Simulation summary

A defect pair of a Cl-for-O substitution and interstitial O in monoclinic zirconium dioxide (charge -2, spin 1/2, on the O site with 3 Zr at a mean 2.09 Å, about C1 symmetry, nucleus: Zr with 7 O at 2.06 to 2.28 Å, 3.15 Å from the atom with the most spin) was studied in DD-PBE0 on HSE06 geometries (remark: not checked against measurements), where its ⁹¹Zr nuclear quadrupole coupling constant (NQCC) equals -11.5 MHz.